Compound	Symmetry	Case	Theory	Remark	Electronic density of states near the Fermi level (within about 0.4 eV) [states/eV per atom]
orthorhombic In3SbBi2	No. 25	-2% biaxial strain in the (001) plane	DFT-PBEsol	doubtful	0.259